Compound & Space group & System & Theory & Remark & Substitution energy [eV] \\
\hline
2H-YCuO2 & No. 194 & vanadium incorporated on the Cu sublattice, 1 out of 8 & DFT-HSE06 & doubtful: it includes the strain energy of another functional's geometry & -0.4 \\
tetragonal AgHg2AlSe4 & No. 121 & In_Hg, 1 out of 8 & r2SCAN+SOC & doubtful: it includes the strain energy of another functional's geometry & -0.2 \\
cubic ZnSn2 & No. 225 & Li_Zn, 1 out of 8 & DFT (LDA) & doubtful & -0.8 \\
orthorhombic W3MoS6Se2 & No. 44 & Te_Se, 1 out of 4 & rVV10 & - & 0.9 \\
Nb2AlC MAX phase & No. 194 & Pd_Al, 1 out of 8 & PET-MAD-S 1.6 (machine-learned potential) & - & 0.5 \\
orthorhombic La2Pt4AlSi3 & No. 21 & Pb_Si (4-fold site), 1 out of 9 & MACE-MPA-0 (machine-learned potential) & - & 1.5 \\
MgCdZn2O4 & P-42m & Bi substituting for Mg, 1 in 4 & PET-MAD-S 1.6 (machine-learned potential) & - & 4.5 \\
monoclinic WMo9Ge6 & No. 5 & vanadium incorporated on the Mo sublattice (6-fold site), 1 out of 18 & PET-OMat-S (machine-learned potential) & - & -0.6 \\
Cd2AlBiO6 & R3 & Zn substituting for Cd (site 2 of 2), 1 in 8 & DFT-HSE06 & - & -0.3 \\
Y2PdGa & P21/m & Au substituting for Pd, 1 in 8 & DFT-HSE06 & - & 0.2 \\
Ta3Nb2C2N3 & P3m1 & Ru substituting for Ta (site 1 of 3), 1 in 12 & DFT (LDA) & doubtful: it includes the strain energy of another functional's geometry & 1.4 \\
hP12-WB2 & P63/mmc & Se substituting for B (site 3 of 3), 1 in 32 & DFT-PBEsol & - & 4.5 \\
cubic Sc4Rh7Ge6 & No. 229 & Al_Ge, 1 out of 12 & DFT-PBEsol & - & 0.3 \\
triclinic Pd8GaTe2 & No. 2 & In_Pd (next to 8 Pd and 3 Te), 1 out of 24 & DFT-PBEsol & - & -0.1 \\
inverse Heusler Mn2CoGa & F-43m & Rh substituting for Co, 1 in 8 & N12 & doubtful: it includes the strain energy of another functional's geometry & -0.2 \\
cubic V2MoIr & No. 225 & Ni_Ir, 1 out of 8 & DFT-r2SCAN & - & 1.1 \\